LiNi8Ga3O16 (C2, No. 5)
functional: r²SCAN+U
formation enthalpy: -1.41 eV per atom

Cd4Nb3SbO14 (R-3m, No. 166)
functional: r2SCAN
formation enthalpy: -2.16 eV per atom

CaNi48Rh15 (P-6m2, No. 187)
functional: r2SCAN
formation enthalpy: 0.04 eV per atom

(H3O)2(N2O4)(NO3)2 (P-1, No. 2)
functional: r²SCAN+rVV10
formation enthalpy: -0.59 eV per atom

BaLu2O4 (Cmcm)
functional: r2SCAN
formation enthalpy: -3.53 eV per atom

SrGa4Se7 (Pmn21)
functional: r²SCAN+rVV10
formation enthalpy: -0.97 eV per atom

Cu3HfSe4 (P-43m)
functional: r2SCAN
formation enthalpy: -0.63 eV per atom

NbPo2 (C2/m, No. 12)
functional: r²SCAN+rVV10
formation enthalpy: -0.26 eV per atom

Na2MgHfTe4 (P2/m)
functional: r²SCAN+rVV10
formation enthalpy: -1.06 eV per atom

RbInTe2 (I4/mcm, No. 140)
functional: r²SCAN+rVV10
formation enthalpy: -0.90 eV per atom

InAs3O9 (P-1, No. 2)
functional: r2SCAN
formation enthalpy: -1.37 eV per atom

MgBe2P2 (P-3m1, No. 164)
functional: r2SCAN
formation enthalpy: -0.58 eV per atom

Bi3GeVMoO12 (P2, No. 3)
functional: r2SCAN
formation enthalpy: -1.86 eV per atom

tetragonal Dy2Ge2O7
functional: PBEsol
formation enthalpy: -2.69 eV per atom

NaV2Mo2O8(AsO4) (P-1, No. 2)
functional: r²SCAN+rVV10
formation enthalpy: -2.16 eV per atom

BaAl2Si4S12 (P4/mcc, No. 124)
functional: r²SCAN+rVV10
formation enthalpy: -1.09 eV per atom